Formula	Space group	Case	Method	Remark	Result
Ti6CuTe2	P-62m	(10-10) surface, 6.1 Å film	r2SCAN+SOC	-	mean density of states in a window of roughly ±0.2 eV centred on E_F 1.538 states/eV per atom
Sc3CoZn2	P4/mmm	(110) slab, 4.5 Å thick layer	HISS	-	mean density of states in a window of roughly ±0.2 eV centred on E_F 0.431 states/eV per atom; spin polarisation of the electronic states near the Fermi level -16.05 %; maximum local spin moment 1.714 μ_B
ZrTiN	C2/m	(001) slab, 4.9 Å thick layer	r²SCAN	doubtful: the average over energy may be far from the value at the Fermi level itself, and can even change the other way	mean density of states in a window of roughly ±0.2 eV centred on E_F 1.000 states/eV per atom
V5Cr4	I4/mmm	-	r²SCAN	-	mean density of states in a window of roughly ±0.2 eV centred on E_F 0.966 states/eV per atom
AuSb	R-3m	-	GGA-PBEsol	-	mean density of states in a window of roughly ±0.2 eV centred on E_F 0.462 states/eV per atom; ⟨v_F⟩ 9.548 10⁵ m/s
HfTa2MoC4	C2/m	-	r2SCAN+SOC	-	mean density of states in a window of roughly ±0.2 eV centred on E_F 0.372 states/eV per atom
ordered CdS0.5Se0.5	Pmmn	(100) slab, 5.8 Å thick layer	rMS-RPBEl	-	mean density of states in a window of roughly ±0.2 eV centred on E_F 0.250 states/eV per atom
SrNiCu2	R-3m	(10-10) slab, 3.6 Å thick layer	WC	-	mean density of states in a window of roughly ±0.2 eV centred on E_F 1.027 states/eV per atom
Ti2MoAl	P4/mmm	(110) slab, 11.4 Å thick layer	HSEsol+SOC	-	mean density of states in a window of roughly ±0.2 eV centred on E_F 0.658 states/eV per atom
SrAg2GaSi	I4mm	(100) surface, 6.7 Å film	HSE	-	mean density of states in a window of roughly ±0.2 eV centred on E_F 0.473 states/eV per atom
Zr8N2O	C2/m	(010) slab, 11.5 Å thick layer	GGA-PBEsol	-	mean density of states in a window of roughly ±0.2 eV centred on E_F 0.779 states/eV per atom
TiRu3Al2	-	(010)-oriented film, around 13 Å thick, {110} surface in the parent cubic setting, substitutional Ag on the outermost Al sites	HSE03	-	mean density of states in a window of roughly ±0.2 eV centred on E_F 0.587 states/eV per atom
BaCa2Mg	P4/mmm	-	r2SCAN+SOC	-	mean density of states in a window of roughly ±0.2 eV centred on E_F 1.213 states/eV per atom; ⟨v_F⟩ 2.834 10⁵ m/s
Fe2Co2Pd	-	(101)-oriented film, thickness ≈ 11 Å, indices referred to the ordered cell, Pt substituted for the outermost Co	r²SCAN	doubtful: the cells may differ in a second way, such as a distortion that only some of them made, so their differences needn't come from the stated change	mean density of states in a window of roughly ±0.2 eV centred on E_F 0.563 states/eV per atom; spin polarisation of the electronic states near the Fermi level -55.92 %
Sr2AgZn	P4/mmm	(110) slab, 10.9 Å thick layer	DFT-LDA	-	mean density of states in a window of roughly ±0.2 eV centred on E_F 0.689 states/eV per atom
VPt2S4Te2	C2/m	isolated sheet, number of layers: 2	MS0	-	mean density of states in a window of roughly ±0.2 eV centred on E_F 0.126 states/eV per atom; maximum local spin moment 1.445 μ_B